Simulation summary

| compound | system | functional | remark | r(O···H) of the scissile bond in the transition structure [Å] | absolute value of the transition-state imaginary frequency, frozen slab [cm-1] | q_Bader(ads) at the TS [e] | zero-point energy correction to the forward activation energy [eV] |
|---|---|---|---|---|---|---|---|
| the reaction HCOOH* → HCOO* + H* on Mo(110) precovered with 1.7 PhEt per nm² | 1.75 nm² cell, PhEt: ethylbenzene | rev-vdW-DF2 | the search may have missed a lower arrangement of the layer | 1.26 | 1317 | -1.25 | -0.18 |
| bond scission of adsorbed CH2OH that gives HCHO* and H* on rhodium (111) | - | rev-vdW-DF2 | - | 1.48 | 840 | -0.24 | -0.22 |